Computed values

Calculations on trigonal HgPbMg₂Se₄ [P3m1] (1/1 superlattice) with GGA-PBEsol yield a formation energy of -0.70 eV/atom. Calculations on a nanosheet of ScBiSe₂Te with PET-OMAD-S+D3(BJ) (machine-learned potential) yield a formation energy of -0.82 eV/atom. With PW91, we obtain for SiSe2 [I-42d] (remark: doubtful: it includes the strain energy of another functional's geometry) a formation energy of -0.41 eV/atom. In the lab, SiSe2 (phase not stated) shows a formation enthalpy of -177.6 kJ/mol (single crystal, 298.15 K, fluorine combustion calorimetry). Calculations on monoclinic Ag₂CuAuPd₂Sn₂ [Pm] (1/1 superlattice) with GGA-PBEsol yield a formation energy of -0.21 eV/atom. With GGA-PBE, we obtain for triclinic Y₂TaNbO₈ [P1̄] (2/2 superlattice) (remark: doubtful: it includes the strain energy of another functional's geometry) a formation energy of -3.25 eV/atom. Calculations on tetragonal MnCuCdIn [P4mm] with DFT-LDA (remark: doubtful: it includes the strain energy of another functional's geometry) yield a formation energy of 0.25 eV/atom. Calculations on rock-salt CrN [Fm3̄m] with GGA-PBE (remark: not the ground state; doubtful: it includes the strain energy of another functional's geometry) yield a formation energy of -0.31 eV/atom. Experiment gives it a formation enthalpy of -29.8 kcal/mol (298 K). With PBE+D3(BJ), we obtain for orthorhombic SiS2 [Ibam] a formation energy of -0.74 eV/atom. Measurements on it find a formation enthalpy of -250.6 kJ/mol (298 K). Calculations on Ti2NbVCr2N6 [P-3m1] (2 + 2 superlattice) with DFT-LDA yield a formation energy of -1.37 eV/atom. With PET-OMat-S (machine-learned potential), we obtain for monoclinic Cu₂TlInSe₂S₂ [C2] (1/1 superlattice) a formation energy of -0.35 eV/atom. Calculations on cubic perovskite SrTaO₃ [Pm3̄m] with MACE-MPA-0 (machine-learned potential) yield a formation energy of -3.02 eV/atom. With PW91, we obtain for hexagonal Mg₂AuAgZn₂ [P6̄m2] (remark: doubtful: it includes the strain energy of another functional's geometry) a formation energy of -0.29 eV/atom. With GGA-PBE, we obtain for alpha-FeSO₄ a formation energy of -1.23 eV/atom. Experiment gives FeSO4 (Cmcm) a formation enthalpy of -928.85 kJ/mol (298 K). Calculations on monoclinic Ni₄SiGe₃ [Pm] with MACE-MPA-0 (machine-learned potential) yield a formation energy of -0.35 eV/atom. With GGA-PBEsol, we obtain for rhombohedral Y₂CF [R3̄m] a formation energy of -1.61 eV/atom. With BLYP, we obtain for rhombohedral LaAlO3 [R-3c] a formation energy of -3.49 eV/atom. When LaAlO3 (R-3c) is measured, the formation enthalpy is -3588 kJ/mol for La2Al2O6 (298 K).